{"formula": "Sc₅HfN₅", "sg": "C2/m, No. 12", "xc": "r2SCAN+rVV10", "r2SCAN+rVV10 work of adhesion to MgO(001) [J m-2]": 2.32}
{"formula": "rocksalt tantalum carbide", "xc": "r2SCAN+rVV10", "r2SCAN+rVV10 work of adhesion to MgO(001) [J m-2]": 2.30}
{"formula": "ScV₂Ga₄", "sg": "I4/mmm, No. 139", "xc": "r2SCAN+rVV10", "r2SCAN+rVV10 work of adhesion to MgO(001) [J m-2]": 0.94}
{"formula": "Y₂Zn₅Si", "sg": "Cmcm, No. 63", "xc": "r2SCAN+rVV10", "r2SCAN+rVV10 work of adhesion to MgO(001) [J m-2]": 0.77, "r2SCAN+rVV10 wetting ratio with MgO(001)": 0.24}